r2SCAN predicts that Ca8PdGa2 (C2/m, monoclinic) has a permittivity at 633 nm (ε1) of -5.3 and a permittivity at 633 nm (ε2) of 12.
r2SCAN+U gives Ca4FeO5 (C2/m, monoclinic) an elastic constant (C46) of -5.0 GPa.
r2SCAN+rVV10 gives Pr5Bi3 (P63/mcm) a colour CIELAB (L*) of 68, a colour CIELAB (a*) of 3, a colour CIELAB (b*) of -6 and a colour CIELAB (C*) of 6.
r2SCAN gives Y3Ir2Zn9 (Immm, orthorhombic) (remark: metallic, and in good metals electrons carry most of the heat) a bulk over shear modulus of 2.51, a longitudinal sound speed of 4.26 km/s, a transverse sound speed of 2.18 km/s, a mean sound speed of 2.44 km/s, a Debye temperature of 281 K and a minimum lattice thermal conductivity of 0.72 W/(m K).
r2SCAN predicts that Y2PdCu (P21/m, monoclinic) has a width of hyperbolic range of 0.00 eV and a mean interband ε2 from 800 to 2500 nm of 37.
r2SCAN + SOC gives MnAuZn2 (Fm-3m, cubic) an orbital moments (spins along a, Mn) of 0.021 μB and an orbital moments (spins along a, Au) of 0.022 μB.
r2SCAN+rVV10 predicts that CsCaSbI6 (P312, trigonal) has an energy above hull of 63 meV/atom, a cohesive energy of 2.76 eV/atom, a density of 3.95 g/cm³ and a formation energy with spin-orbit coupling of -1.128 eV/atom.
r2SCAN predicts that CsCrUO6(OH)·H2O (P21/c, monoclinic) has an electron mass (along b) of 4.1 m_e and an electron mass (along c) of 11 m_e.